Computed values

RPBE run on substitutional Al at the Ni site of the Σ5 (310)[001] symmetric tilt grain boundary in CsCl-type NiAl, 0.78 nm² per antisite atom (remark: not checked against measurements) finished: solute binding energy at the most stable site relative to a substitutional site in bulk NiAl, negative if bound = -0.88 eV